An O atom (bonded to 2 In and 2 Zn at 2.00 to 2.26 Å) in amorphous InGaZnO₄ with a low mass density of 5.24 g cm⁻³ (sample 2, generated by quenching, no defect introduced) was studied in HSE06 on r2SCAN geometries (remark: such values missed their lab check; a learned potential made the glass), where its ¹⁷O quadrupole coupling constant (C_Q) equals -3.76 MHz.